DFT results

Formula	Case	Method	Remark	Transition-state energy (relative to the separated reactants) [eV]	Activation barrier (from the adsorbed state) [eV]	Shift of the transition-state energy by the inhibitor (inhibited less uninhibited surface, each at its best site) [eV]
amorphous HfO2 film surface with an areal OH density of 6.7/nm²	reaction O-H* + HfCp(OMe)3 → O-Hf(OMe)3* + CpH (HfCp(OMe)3 = (cyclopentadienyl)trimethoxohafnium) at a full inhibitor layer of aniline (bound by aniline + OH* → C6H6N* + H2O; 4.2 per nm²), A = 1.19 nm² per cell	r²SCAN+rVV10	not checked against measurements; from a constrained structure, not a true saddle; one patch of a glass that a learned potential made	2.99	3.72	4.65